MoSi2-type Ti<sub>2</sub>Pd (I4/mmm, no. 139) was studied in r2SCAN, where its mean linear expansion coefficient α at 100 K equals 6.7 10⁻⁶/K, its mean linear expansion coefficient α at 200 K equals 9.5 10⁻⁶/K, its mean linear expansion coefficient α at 300 K equals 10.3 10⁻⁶/K, its mean linear expansion coefficient α at 400 K equals 10.7 10⁻⁶/K, its mean linear expansion coefficient α at 500 K equals 10.9 10⁻⁶/K and its mean linear expansion coefficient α at 700 K equals 11.1 10⁻⁶/K.
Mo2Ga2C (P63/mmc) was studied in r2SCAN, where its mean linear expansion coefficient α at 100 K equals 4.6 10⁻⁶/K, its mean linear expansion coefficient α at 200 K equals 6.8 10⁻⁶/K, its mean linear expansion coefficient α at 300 K equals 7.7 10⁻⁶/K, its mean linear expansion coefficient α at 400 K equals 8.2 10⁻⁶/K, its mean linear expansion coefficient α at 500 K equals 8.4 10⁻⁶/K and its mean linear expansion coefficient α at 700 K equals 8.7 10⁻⁶/K.